First-principles data

CdPtV6 [Pm-3, #200] / DFT (PBEsol) / lowest optical phonon at the zone centre (negative if imaginary): 107.8 cm⁻¹
K4H4TeSSe2 [Cm, #8] / PET-OMat-S+D3(BJ) (machine-learned potential) (remark: without LO-TO splitting) / highest zone-center phonon: 2570 cm⁻¹
GaAlZn2Ca [F222, #22] / HSE12 / computed band gap: 0.00 eV
Mo2Ti [Cmmm, #65] / PET-OMat-S (machine-learned potential) (remark: without LO-TO splitting) / highest zone-center phonon: 271 cm⁻¹
CuPdCo [Imm2, #44] / DFT (PBEsol) / volume: 12.3 Å³ per atom
TiZr3N4O2 [Cm, #8] / DFT-LDA (remark: doubtful: it includes the strain energy of another functional's geometry) / formation energy: -2.43 eV per atom
LaSc [P-3m1, #164] / hybrid DFT (HSE06) / computed band gap: 0.00 eV
Ga3InAs2Sb2 [Amm2, #38], at 6 GPa / DFT (r2SCAN) / lowest optical phonon at the zone centre (negative if imaginary): 32.14 cm⁻¹